First-principles data

compound; symmetry; case; functional; result
HfZr₂CrN₄; #119; neutral Hf vacancy, supercell size: 32 atoms; PBEsol+DMFT; "max. long-lived d moment (PM state) 3.034 μ_B; highest instantaneous on-site magnetic moment of the d electrons 3.306 μ_B"
KYTe2; R-3m; I substituting for Te, 1 in 14; r²SCAN; "lattice constant a 4.486 Å; cell parameter along the c axis 24.52 Å; mean dopant-site bond length (CN = 6) 3.430 Å; ΔV_atom/V_atom -0.254 %"